Simulation summary

With r2SCAN, we obtain for the Nb5Cu4Si4 (100) surface (space group I4/m) (a half-occupied layer of Si termination above Nb) a γ_surf of 2.3 J/m².
With r2SCAN, we obtain for the ZrIrSn (10-10) surface (space group P-62m) (Zr termination above Ir) a γ_surf of 1.7 J/m².
With r2SCAN, we obtain for the Zr3TaC4 (110) surface (space group Pm-3m) (a half-occupied layer of Zr2C2 termination above ZrTaC2) a γ_surf of 2.4 J/m².
With r2SCAN, we obtain for the alpha-cristobalite SiO2 (001) surface (O termination above Si) a γ_surf of 2.3 J/m². Measurements on SiO2 (amorphous) find a mean surface energy of 0.27 J/m² (surface enthalpy).
With r2SCAN, we obtain for the ScPt2Sn (110) surface (space group Fm-3m) (ScPt2Sn termination above ScPt2Sn) a γ_surf of 1.0 J/m².
Calculations on the Sr2Pt(OH)8 (010) surface (space group P2_1/c) (H termination above O) with r2SCAN yield a γ_surf of 0.4 J/m².
With r2SCAN, we obtain for the Al2Mo3O12 (100) surface (space group Pbcn) (O termination above O and MoO) a γ_surf of 0.4 J/m².
Calculations on the CdGeO3 ilmenite (01-12) surface (space group R-3) (O termination above CdO) with r2SCAN yield a γ_surf of 1.1 J/m².
With r2SCAN, we obtain for the (101) surface of CaMg4Ag (space group Pmma) (ending in half a plane of Mg over Ca) a γ_surf of 0.8 J/m².
With r2SCAN, we obtain for the (0001) surface plane of strontium-intercalated graphite (SrC6) (a half-occupied layer of Sr termination above 6 C) a γ_surf of 0.6 J/m².
With r2SCAN, we obtain for the full-Heusler ScNi2In (110) surface (ScNi2In termination above ScNi2In) a γ_surf of 1.4 J/m².
With r2SCAN+rVV10, we obtain for the inverse perovskite Ba3SiO (001) surface (2 Ba termination above Ba) a γ_surf of 0.6 J/m².
With r2SCAN, we obtain for the γ-Nb4N3 (100) surface (Nb4N3 termination above Nb4N3) a γ_surf of 1.8 J/m².
With r2SCAN, we obtain for the MoN (001) surface (space group Pnma) (N termination above Mo) a γ_surf of 2.3 J/m².
Calculations on the Y3Cu4Sn4 (100) surface (space group Immm) (Y3Cu4Sn4 termination above Y3Cu4Sn4) with r2SCAN yield a γ_surf of 1.4 J/m².
With r2SCAN+U, we obtain for the ScMoO4 (110) surface (space group Pbcn) (O termination above Mo) a γ_surf of 1.0 J/m².
Calculations on the Ba4BiO6 (01-12) surface (space group R-3c) (a half-occupied layer of Bi termination above O) with r2SCAN yield a γ_surf of 0.6 J/m².
Calculations on the In2Te (021) surface (space group Cmcm) (Te termination above In) with r2SCAN+rVV10 yield a γ_surf of 0.4 J/m².
Calculations on the (010) surface of Mg3HgSe4 (space group Pmn21) (ending in MgHgSe2 over Mg2Se2) with r2SCAN+rVV10 yield a γ_surf of 0.4 J/m².
With r2SCAN, we obtain for the Tb2BiO2 (001) surface (space group I4/mmm) (a half-occupied layer of Bi termination above Tb) a γ_surf of 1.0 J/m².
Calculations on the (010) surface of Bi2Fe2Ga2O9 (space group Pbam) (ending in Bi over 2 O and Ga) with r2SCAN+U yield a γ_surf of 0.8 J/m².
With r2SCAN, we obtain for the MnCu3 (111) surface (space group Pm-3m) (MnCu3 termination above MnCu3) a γ_surf of 1.4 J/m².
Calculations on the Fe3Co (110) surface (space group Cmcm) (2 Fe termination above FeCo) with r2SCAN yield a γ_surf of 2.8 J/m².
Calculations on the stannite-type Cu2ZnSnSe4 (001) surface (a half-occupied layer of Cu termination above 2 Se) with r2SCAN yield a γ_surf of 0.3 J/m².
Calculations on the Ag2CdSnTe2Se2 (010) surface (space group Fmm2) (a half-occupied layer of Ag2Te2 termination above CdSnSe2) with r2SCAN+rVV10 yield a γ_surf of 0.5 J/m².
With r2SCAN, we obtain for the (100) surface of half-Heusler ScNiBi (space group F-43m) (ending in half a plane of Ni over ScBi) a γ_surf of 1.3 J/m².
Calculations on the AlTiW2O8 (100) surface (space group P-1) (4 O termination above AlTiW2) with r2SCAN+U yield a γ_surf of 1.4 J/m².
With r2SCAN+U, we obtain for the CoCrO4 (112) surface (space group Cmcm) (O termination above O, O and CrO) a γ_surf of 0.6 J/m².
With r2SCAN, we obtain for the Bi2Ge2O7 (010) surface (space group C2/m) (Bi termination above 2 O) a γ_surf of 0.5 J/m².
With r2SCAN, we obtain for the Pt4B (0001) surface (space group R-3m) (2 Pt termination above B) a γ_surf of 1.4 J/m².
With r2SCAN, we obtain for the (110) surface of HfZr3C4 (space group Pm-3m) (ending in half a plane of Zr2C2 over HfZrC2) a γ_surf of 2.6 J/m².
With r2SCAN, we obtain for the CaSi2B2O8 (001) surface (space group P-1) (O termination above O and O) a γ_surf of 1.2 J/m².